Simulation summary

* LaZn₅P [P4/mmm], lattice fixed to that of LaPd₅P: PBEsol density of states within about 0.2 eV of the Fermi level 0.586 states/eV per atom
* V₅RuGe₂ [P4̄m2]: r²SCAN density of states within about 0.2 eV of the Fermi level 0.506 states/eV per atom
* Lu₂RuNi₃ [R3̄m], under biaxial strain of -3.6% in the (101̄0) plane: r2SCAN+rVV10+SOC density of states within about 0.2 eV of the Fermi level 0.861 states/eV per atom
* KBaV₂O₆ [Fm3̄m]: PBEsol+SOC density of states within about 0.2 eV of the Fermi level 0.220 states/eV per atom
* Nb2WCN2 [Amm2]: rev-vdW-DF2 density of states within about 0.2 eV of the Fermi level 0.183 states/eV per atom
* Al₃Au₄Sn [Im3̄m]: HSE06 density of states within about 0.2 eV of the Fermi level 0.369 states/eV per atom
* A15 Ti₃Ir [Pm3̄n]: PBEsol density of states within about 0.2 eV of the Fermi level 1.344 states/eV per atom
* WPd₃ [P6₃/mmc]: r2SCAN+SOC density of states within about 0.2 eV of the Fermi level 0.745 states/eV per atom
* CdTi₂C [R3m]: PBEsol density of states within about 0.2 eV of the Fermi level 0.620 states/eV per atom, mean Fermi velocity 2.971 10⁵ m/s, shear modulus (Hill average) 50.37 GPa, Young's modulus (Hill average) 133.2 GPa, elastic constant C11 256.2 GPa, elastic constant C12 91.31 GPa
* Sc₃Sb₂Se [Immm], uniaxial strain ε = -3.6% along [100]: r²SCAN density of states within about 0.2 eV of the Fermi level 0.361 states/eV per atom, energy relative to the unstrained cell 9.823 meV/atom, uniaxial stress, positive in tension -3.711 GPa
* W₃N [P6₃22]: TM density of states within about 0.2 eV of the Fermi level 0.509 states/eV per atom
* Mg₃Pt₃Ge [R3̄m], lattice fixed to that of Mg₃Rh₃Ge: optB86b-vdW density of states within about 0.2 eV of the Fermi level 0.391 states/eV per atom
* GeNi₃Si₂ [P4mm]: MS2 density of states within about 0.2 eV of the Fermi level 0.543 states/eV per atom
* Mo₂CoB₂ [Immm], under biaxial strain of -0.5% in the (001) plane: PBEsol density of states within about 0.2 eV of the Fermi level 0.529 states/eV per atom, energy relative to the unstrained cell 1.071 meV/atom, mean in-plane stress, positive in tension -3.414 GPa
* IrPt [R3̄m]: PBEsol density of states within about 0.2 eV of the Fermi level 1.324 states/eV per atom, mean Fermi velocity 4.888 10⁵ m/s, shear modulus (Hill average) 146.2 GPa, Young's modulus (Hill average) 383.5 GPa, elastic constant C11 524.4 GPa, elastic constant C12 267.3 GPa
* AlZr₂Sn [I4/mmm]: r2SCAN-L density of states within about 0.2 eV of the Fermi level 0.571 states/eV per atom, mean Fermi velocity 5.749 10⁵ m/s
* LaNiP [I4₁md]: LDA density of states within about 0.2 eV of the Fermi level 0.493 states/eV per atom
* AgLaY [Cmcm], lattice fixed to that of MgLaY: HSE06 density of states within about 0.2 eV of the Fermi level 0.999 states/eV per atom
* La2Ni2AsP [P-6m2]: HISS density of states within about 0.2 eV of the Fermi level 0.134 states/eV per atom
* HfTaMo₄ [Cmmm], lattice fixed to that of TiTaMo₄: PBEsol density of states within about 0.2 eV of the Fermi level 0.505 states/eV per atom, Drude plasma energy (mean over directions) 7.119 eV, resistivity times mean free path, ρλ (mean over directions) 7.908 10⁻¹⁶ Ω m²
* Heusler ScCu₂In [Fm3̄m], biaxially strained by +2% in the (001) plane, cell otherwise fixed: MS-PBEl density of states within about 0.2 eV of the Fermi level 0.372 states/eV per atom, mean Fermi velocity 6.210 10⁵ m/s, energy relative to the unstrained cell 5.750 meV/atom, mean in-plane stress, positive in tension 4.102 GPa
* HfAgGa₂ [P4/mmm]: LDA density of states within about 0.2 eV of the Fermi level 0.314 states/eV per atom
* ZrMoSi [P-62m]: HSE12s density of states within about 0.2 eV of the Fermi level 0.904 states/eV per atom
* TiNbGa₆ [P4/mmm]: HSE06 density of states within about 0.2 eV of the Fermi level 0.179 states/eV per atom, shear modulus (Hill average) 96.24 GPa, Young's modulus (Hill average) 229.8 GPa, elastic constant C11 244.6 GPa, elastic constant C12 98.10 GPa, elastic constant C13 48.98 GPa
* Y₂CuGa [Fm3̄m]: PBEsol density of states within about 0.2 eV of the Fermi level 0.820 states/eV per atom, mean Fermi velocity 2.322 10⁵ m/s, shear modulus (Hill average) 36.36 GPa, Young's modulus (Hill average) 93.91 GPa, elastic constant C11 112.5 GPa, elastic constant C12 56.17 GPa
* NbNi [P4/nmm]: AM05 density of states within about 0.2 eV of the Fermi level 0.752 states/eV per atom, mean Fermi velocity 3.399 10⁵ m/s
* BaInGa₃ [I4̄m2], under biaxial strain of +1% in the (001) plane: rev-vdW-DF2 density of states within about 0.2 eV of the Fermi level 0.280 states/eV per atom, energy relative to the unstrained cell 0.951 meV/atom, mean in-plane stress, positive in tension 0.682 GPa
* Ag₃BiTe₄ [I4̄2m]: vdW-DF-cx density of states within about 0.2 eV of the Fermi level 0.651 states/eV per atom
* Nb₂MoRu [Fm3̄m]: PBEsol density of states within about 0.2 eV of the Fermi level 0.540 states/eV per atom, mean Fermi velocity 3.588 10⁵ m/s, Drude plasma energy (mean over directions) 4.739 eV, resistivity times mean free path, ρλ (mean over directions) 13.24 10⁻¹⁶ Ω m²
* ordered Mg₀.₅Zn₀.₅La [Fm3̄m]: LDA (VWN)+SOC density of states within about 0.2 eV of the Fermi level 0.959 states/eV per atom, mean Fermi velocity 3.718 10⁵ m/s
* CaHfIr [P4/nmm]: SOGGA11 density of states within about 0.2 eV of the Fermi level 1.074 states/eV per atom
* TiCoIrAl [Pmmm]: PBEsol density of states within about 0.2 eV of the Fermi level 0.563 states/eV per atom, mean Fermi velocity 2.958 10⁵ m/s, spin polarisation near the Fermi level 34.28 %, shear modulus (Hill average) 89.76 GPa, Young's modulus (Hill average) 236.2 GPa, largest spin moment on one atom 0.857 μB